According to DFT (r2SCAN), an O atom (bonded to 3 Ga; 3.15 Å from the defect) at an O vacancy (charge +2; the missing O was bonded to 2 In and 1 Ga; nearest metals In at 2.3 Å, Ga at 2.7 Å, In at 2.8 Å, Ga at 3.1 Å and Ga at 3.3 Å) in amorphous In-Ga-Zn oxide (In:Ga:Zn = 1:4:1) (remark: not checked against measurements; a learned potential made the glass; without the cell's charged background, about 0.2 eV higher per unit of positive charge; with the core hole its sign may differ) has an O 1s binding energy shift without final-state effects, relative to the O average in the defect-free film of 0.54 eV and a defect-induced initial-state shift in the O 1s binding energy of the same atom of 0.04 eV.
At the DFT (r2SCAN) level, an O atom (bonded to 2 In and 2 Zn; 2.77 Å from the defect) at an O vacancy holding one H (charge +1; as H on metal; the missing O was bonded to 2 In and 2 Zn; nearest metals Zn at 1.9 Å, In at 2.1 Å, In at 2.2 Å, Zn at 2.7 Å and Zn at 3.4 Å) in non-crystalline In-Zn oxide of metal composition In:Zn = 1:2 (remark: not checked against measurements; a learned potential made the glass; includes a lasting rearrangement of the glass; without the cell's charged background, about 0.2 eV higher per unit of positive charge; with the core hole its sign may differ) shows an O 1s binding energy shift without final-state effects, relative to the O average in the defect-free film of 0.25 eV and a defect-induced initial-state shift in the O 1s binding energy of the same atom of 0.03 eV.
According to DFT (r2SCAN), an O atom (bonded to 2 In and 2 Zn; 3.03 Å from the defect) at interstitial H (charge +1; as a hydroxyl; nearest metals Zn at 2.4 Å, Zn at 2.6 Å, In at 2.7 Å, In at 2.9 Å and In at 2.9 Å) in non-crystalline In-Zn oxide of metal composition In:Zn = 2:1 (remark: not checked against measurements; a learned potential made the glass; without the cell's charged background, about 0.2 eV higher per unit of positive charge; with the core hole its sign may differ) has an O 1s binding energy shift without final-state effects, relative to the O average in the defect-free film of 0.15 eV and a defect-induced initial-state shift in the O 1s binding energy of the same atom of 0.12 eV.
At the DFT (r2SCAN) level, an O atom (bonded to 3 Ga; 2.46 Å from the defect) at interstitial H (charge -1; as H on metal; nearest metals Ga at 1.6 Å, Ga at 1.7 Å, Ga at 2.7 Å, Ga at 3.1 Å and Ga at 3.1 Å) in non-crystalline In-Ga oxide of metal composition In:Ga = 1:5 (remark: not checked against measurements; a learned potential made the glass; usually not the lowest form at this charge; without the cell's charged background, about 0.2 eV higher per unit of positive charge; with the core hole its sign may differ) shows an O 1s binding energy shift without final-state effects, relative to the O average in the defect-free film of -0.31 eV and a defect-induced initial-state shift in the O 1s binding energy of the same atom of -0.20 eV.
At the DFT (r2SCAN) level, an O atom (bonded to 1 Ga and 3 Zn; 2.90 Å from the defect) at an O vacancy holding one H (charge +1; as H on metal; the missing O was bonded to 1 Ga and 3 Zn; nearest metals Zn at 1.7 Å, Zn at 2.0 Å, Ga at 2.1 Å, Zn at 2.9 Å and Ga at 3.4 Å) in non-crystalline Ga-Zn oxide of metal composition Ga:Zn = 1:1 (remark: not checked against measurements; a learned potential made the glass; without the cell's charged background, about 0.2 eV higher per unit of positive charge; with the core hole its sign may differ) shows an O 1s binding energy shift without final-state effects, relative to the O average in the defect-free film of 0.29 eV and a defect-induced initial-state shift in the O 1s binding energy of the same atom of 0.08 eV.
According to DFT (r2SCAN), an O atom (bonded to 1 Ga and 2 Zn; 3.63 Å from the defect) at an O vacancy holding one H (charge +1; as H on metal; the missing O was bonded to 2 Ga and 2 Zn; nearest metals Ga at 1.7 Å, Ga at 2.2 Å, Zn at 2.5 Å, Zn at 2.5 Å and Zn at 2.9 Å) in non-crystalline Ga-Zn oxide of metal composition Ga:Zn = 2:1 (remark: not checked against measurements; a learned potential made the glass; without the cell's charged background, about 0.2 eV higher per unit of positive charge; with the core hole its sign may differ) has an O 1s binding energy shift without final-state effects, relative to the O average in the defect-free film of -0.12 eV and a defect-induced initial-state shift in the O 1s binding energy of the same atom of 0.27 eV.
According to DFT (r2SCAN), an O atom (neighbours Ga at 1.86 Å (which has 4 O), In at 2.11 Å (5 O), In at 2.11 Å (6 O); 2.78 Å from the defect) at an O vacancy (charge +2; the missing O was bonded to 3 In and 1 Ga; nearest metals In at 2.4 Å, Ga at 2.5 Å, In at 2.5 Å, In at 2.6 Å and Ga at 3.3 Å) in non-crystalline In-Ga oxide of metal composition In:Ga = 2:1 (remark: not checked against measurements; a learned potential made the glass; includes a lasting rearrangement of the glass; without the cell's charged background, about 0.2 eV higher per unit of positive charge; with the core hole its sign may differ) has an O 1s binding energy shift without final-state effects, relative to the O average in the defect-free film of 0.42 eV and a defect-induced initial-state shift in the O 1s binding energy of the same atom of 0.57 eV.
At the DFT (r2SCAN) level, an O atom (bonded to 3 In and 1 Zn; 3.09 Å from the defect) at an O vacancy holding two H (charge +2; as one H on metal and a hydroxyl; the missing O was bonded to 1 In and 2 Ga; nearest metals Ga at 1.9 Å, In at 2.1 Å, Ga at 2.5 Å, In at 3.1 Å and Ga at 3.5 Å) in amorphous indium gallium zinc oxide with an atomic ratio of In:Ga:Zn = 2:3:1 (remark: not checked against measurements; a learned potential made the glass; without the cell's charged background, about 0.2 eV higher per unit of positive charge; with the core hole its sign may differ) shows an O 1s binding energy shift without final-state effects, relative to the O average in the defect-free film of 0.23 eV and a defect-induced initial-state shift in the O 1s binding energy of the same atom of 0.13 eV.
At the DFT (r2SCAN) level, an O atom (bonded to 2 In and 1 Ga; 3.76 Å from the defect) at an O vacancy with one H 4.2 Å away (charge -1; as H on metal; the missing O was bonded to 2 In and 1 Zn; the metals nearest to the vacant site are In at 1.6 Å, In at 1.8 Å, Zn at 2.2 Å, Zn at 2.6 Å and In at 3.4 Å) in InGaZnO$_{4}$ in a low-density amorphous state at 5.24 g/cm³ (remark: not checked against measurements; a learned potential made the glass; metals trap two of the electrons, and in HSE06 such forms are almost never as stable as charge +1; without the cell's charged background, about 0.2 eV higher per unit of positive charge; with the core hole its sign may differ) shows an O 1s binding energy shift without final-state effects, relative to the O average in the defect-free film of 0.25 eV and a defect-induced initial-state shift in the O 1s binding energy of the same atom of -0.05 eV.
At the DFT (r2SCAN) level, an O atom (bonded to 1 In and 2 Ga; 2.59 Å from the defect) at interstitial H (charge -1; as H on metal; nearest metals Ga at 1.7 Å, In at 1.9 Å, In at 2.4 Å, Ga at 2.9 Å and Ga at 3.4 Å) in non-crystalline In-Ga oxide of metal composition In:Ga = 1:2 (remark: not checked against measurements; a learned potential made the glass; usually not the lowest form at this charge; without the cell's charged background, about 0.2 eV higher per unit of positive charge; with the core hole its sign may differ) shows an O 1s binding energy shift without final-state effects, relative to the O average in the defect-free film of -0.26 eV and a defect-induced initial-state shift in the O 1s binding energy of the same atom of -0.09 eV.
At the DFT (r2SCAN) level, an O atom (neighbours Ga at 1.98 Å (which has 5 O), Ga at 2.03 Å (5 O), In at 2.22 Å (6 O), In at 2.24 Å (6 O)) in non-crystalline In-Ga oxide of metal composition In:Ga = 3:1 (defect-free, quenched sample 7) (remark: not checked against measurements; a learned potential made the glass) shows an O 1s binding energy shift without final-state effects, relative to the O average in the defect-free film of 0.25 eV.
According to DFT (r2SCAN), an O atom (bonded to 3 In; to 4 In without the defect; 3.19 Å from the defect) at interstitial H (charge -1; as H on metal; nearest metals In at 1.8 Å, In at 1.9 Å, Zn at 3.0 Å, In at 3.2 Å and Ga at 3.2 Å) in amorphous indium gallium zinc oxide with an atomic ratio of In:Ga:Zn = 3:2:1 (remark: not checked against measurements; a learned potential made the glass; usually not the lowest form at this charge; includes a lasting rearrangement of the glass; without the cell's charged background, about 0.2 eV higher per unit of positive charge; with the core hole its sign may differ) has an O 1s binding energy shift without final-state effects, relative to the O average in the defect-free film of -0.13 eV and a defect-induced initial-state shift in the O 1s binding energy of the same atom of 0.11 eV.
According to DFT (r2SCAN), an O atom (bonded to 2 Ga and 1 Zn; 2.01 Å from the defect) at interstitial H (charge -1; as a hydroxyl; nearest metals Ga at 2.5 Å, Ga at 2.8 Å, Ga at 2.8 Å, Ga at 2.8 Å and Zn at 3.2 Å) in amorphous Ga-Zn oxide (Ga:Zn = 5:1) (remark: not checked against measurements; a learned potential made the glass; metals trap two of the electrons; without the cell's charged background, about 0.2 eV higher per unit of positive charge; with the core hole its sign may differ) has an O 1s binding energy shift without final-state effects, relative to the O average in the defect-free film of 0.34 eV and a defect-induced initial-state shift in the O 1s binding energy of the same atom of 0.35 eV.